First-principles data

## B1 sodium iodide, uniaxial strain ∥ [111]: -4.5%
GGA-PBE results
hole effective mass (harmonic mean over directions): 0.773 m₀
strain-induced change in total energy: 4.025 meV atom⁻¹
σ (uniaxial, tension positive): -0.792 GPa

## Mo2Se3Te (Pmm2), -2.25% biaxial strain in the (010) plane
PBE+D3(BJ) results
hole effective mass (harmonic mean over directions): 0.633 m₀
strain-induced change in total energy: 14.14 meV atom⁻¹
average in-plane stress (σxx + σyy)/2 (tensile > 0): -4.877 GPa

## zinc-blende AlP (F-43m), +0.8% biaxial strain in the (001) plane
PBEsol+D3(BJ) results
hole effective mass (harmonic mean over directions): 0.407 m₀
strain-induced change in total energy: 0.950 meV atom⁻¹
average in-plane stress (σxx + σyy)/2 (tensile > 0): 0.978 GPa

## Be₂Zn₃S₄Se (R3m)
r²SCAN results
hole effective mass (harmonic mean over directions): 0.511 m₀

## InAl₂As₂Sb (Cm)
GGA-PBEsol results
hole effective mass (harmonic mean over directions): 0.113 m₀

## Cd₆S₃Se₂Te (Cm), uniaxial strain ∥ [001]: -0.5%
PBE+D4 results
hole effective mass (harmonic mean over directions): 0.254 m₀

## GaAl3PAs3 (Cm), +1.6% uniaxial strain along [010]
SCAN results
hole effective mass (harmonic mean over directions): 0.239 m₀

## WSeTe (Cm), ε_biax = -1.6% in the (001) plane
rVV10 results
hole effective mass (harmonic mean over directions): 1.198 m₀
strain-induced change in total energy: 4.296 meV atom⁻¹
average in-plane stress (σxx + σyy)/2 (tensile > 0): -1.877 GPa

## Ti₃N₂O₃ (Cm), ε_biax = +1% in the (010) plane
r²SCAN results
hole effective mass (harmonic mean over directions): 1.015 m₀
strain-induced change in total energy: 1.972 meV atom⁻¹
average in-plane stress (σxx + σyy)/2 (tensile > 0): 3.014 GPa

## In₃GaSe₃S (P3m1), ε_biax = -0.5% in the (0001) plane
GLLB-SC results
hole effective mass (harmonic mean over directions): 0.257 m₀

## ordered W₀.₅Mo₀.₅Te₂ (P6̄m2)
SCAN results
hole effective mass (harmonic mean over directions): 0.521 m₀

## HfZrTi₂O₈ (C222), uniaxial strain ∥ [010]: -3%
GGA-PBE results
remark: doubtful
hole effective mass (harmonic mean over directions): 2.313 m₀